DFT results

LDA predicts that BeO [P42/mnm] (remark: without LO-TO splitting) has a top optical phonon of 989 cm⁻¹. When BeO (bromellite, P63mc) is measured, the highest zone-centre phonon is 1097 cm⁻¹ (Raman).
r2SCAN predicts that SrMgCu2Hg2 [P-3m1] (remark: without LO-TO splitting) has a top optical phonon of 202 cm⁻¹.
r2SCAN gives the Y-V-Ir-Al compound YVIr$_2$Al [I$\bar{4}$m2, #119] (remark: without LO-TO splitting) a top optical phonon of 348 cm⁻¹.
PBEsol gives YCd$_2$PO$_6$ [R$\bar{3}$, #148] (remark: without LO-TO splitting) a top optical phonon of 785 cm⁻¹.